Calculated properties

PBEsol run on Al₂GaYN₄ in Cm, No. 8 finished: CBM effective mass = 0.24 m0
r2SCAN+SOC run on IrLa₂Ca in R3m, No. 160 finished: ΔEf = -0.46 eV/atom
MS-B86bl run on AuNb in P4/nmm, No. 129 finished: volume per atom = 17.4 Å³/atom
r2SCAN run on ordered Ge₀.₇₅Si₀.₂₅O₂ in P2/m, No. 10 finished: a-axis lattice constant = 4.354 Å, b-axis lattice constant = 2.827 Å, unit-cell edge length c = 8.726 Å, crystal density = 5.783 g/cc, avg. NN distance rNN = 1.835 Å, lattice parameter β (conventional cell) = 90.36 degrees
MVS run on Ni₃PtO₆ in R3, No. 146 finished: CBM effective mass = 1.93 m0
PBEsol run on KCuTe in P63/mmc finished: isotropic shear modulus μ (Hill approximation) = 20.56 GPa, Young's modulus (Voigt–Reuss–Hill average) = 51.14 GPa, stiffness matrix element C11 = 93.45 GPa, stiffness matrix element C12 = 35.54 GPa, stiffness matrix element C13 = 11.68 GPa
PET-OMat-S+D3(BJ) (machine-learned potential) run on Al₃GaBP₅ in R3m, No. 160, (0001) in-plane biaxial strain of +2% finished: volume per atom = 19.0 Å³/atom
r2SCAN run on ordered W₀.₅Mo₀.₅Pt in P4/mmm, No. 123 finished: phonon-limited in-plane resistivity ρab at 300 K = 29.38 μΩ-cm, c-axis electron-phonon resistivity at 300 K = 21.52 μΩ-cm, λep = 0.563, mean free path le of conduction electrons at 300 K = 5.225 nm
LDA run on Al₂GaInSb₄ in P4̄m2, No. 115 finished: Debye temperature ΘD from the average sound velocity = 258.9 K
r2SCAN run on In₃AlAsSb₃ in Pmm2, No. 25 (remark: without LO-TO splitting) finished: highest phonon wavenumber at q = 0 (without LO–TO splitting) = 313 cm⁻¹
HSE03 run on InZnZrHf in P4mm, No. 99 finished: volume per atom = 20.0 Å³/atom
HSE06 run on AlGa₄P₃Sb₂ in R3m, No. 160 finished: calculated bandgap = 0.36 eV
r2SCAN run on TaLaCa₂O₆ in C2/m, No. 12 finished: average nearest-neighbor distance at the 5-coordinate Ca site = 2.384 Å
r2SCAN+D3(BJ) run on Hf3S2 in I4/mmm finished: volume per atom = 18.4 Å³/atom
PBEsol run on V3CoIr2 in C2/m finished: ΔEf = -0.39 eV/atom
LDA run on SnCaS₂ in P4/mmm, No. 123, (001) in-plane biaxial strain of +3%, no out-of-plane cell relaxation finished: E_strained − E_unstrained = 20.09 meV/atom, avg. in-plane stress (+ = tension) = 4.366 GPa
r2SCAN run on trigonal barium disilicide in P3̄m1, No. 164, under uniaxial strain of -2.4% in the [112̄0] direction finished: λep = 0.342, mean free path le of conduction electrons at 300 K = 9.277 nm
PBEsol run on TaNb₂VC₄ in Pmm2, No. 25 finished: volume per atom = 10.5 Å³/atom
SOGGA11 run on Ti3W2Ru in P4/mmm finished: volume per atom = 15.9 Å³/atom
PET-OMat-S (machine-learned potential) run on AlGaB₂As₂P₂ in Pm, No. 6 finished: K0 = 94 GPa
PBEsol run on HfTaCd in P4/nmm finished: stiffness matrix element C33 = 116.2 GPa, stiffness matrix element C44 = 71.86 GPa, direction-averaged ωp = 3.991 eV, free-carrier plasma energy in the ab plane = 4.461 eV, unscreened plasma frequency along c = 2.828 eV, ρ × λ (directional average) = 14.12 10⁻¹⁶ Ω m²
PET-OMat-S (machine-learned potential) run on Hg₃BeS₄ in P4̄3m, No. 215 (remark: without LO-TO splitting) finished: highest phonon wavenumber at q = 0 (without LO–TO splitting) = 457 cm⁻¹
PBEsol run on Heusler GaMnCo₂ in Fm3̄m, No. 225, (111) in-plane biaxial strain of +2%, no out-of-plane cell relaxation finished: lowest optical phonon frequency at Γ (imaginary shown as negative) = 209.2 cm⁻¹
HSE06 run on OsFrF₆ in R3̄m, No. 166, (101̄0) in-plane biaxial strain of +2%, no out-of-plane cell relaxation (remark: without LO-TO splitting) finished: highest phonon wavenumber at q = 0 (without LO–TO splitting) = 690 cm⁻¹